First-principles data

At the hybrid DFT (HSE06) level, F<sub>S</sub> in CuInSeS [Cc] shows a (+1/0) CTL above the VBM of 0.99 eV and a (+1/0) CTL below the CBM of 0.01 eV.
According to DFT (r2SCAN), ReAl<sub>12</sub>(2 1 1) [Im-3] (terminated by a half layer of Al, with Al beneath) has a work function of 4.16 eV.